With r2SCAN, we obtain for MgCuAgGa in F-43m a N_3d(EF) of Cu in states/(eV·Cu atom) of 0.059, a N_4d(EF) of Ag in states/(eV·Ag atom) of 0.040, a N_4s(EF) of Ga in states/(eV·Ga atom) of 0.060 and a N_4p(EF) of Ga in states/(eV·Ga atom) of 0.42.
Calculations on La₃RhSn in #62 with r2SCAN yield an enthalpy of formation of -0.81 eV/atom.
With r2SCAN, we obtain for Al₂Fe₂V₃ in #166 a minimum V–Fe interatomic distance of 2.37 angstrom and a minimum Fe–Al interatomic distance of 2.48 angstrom.
With r²SCAN+rVV10, we obtain for HgRbSnTe₃ in #63 an average volume per atom of 34.3 Å³ per atom.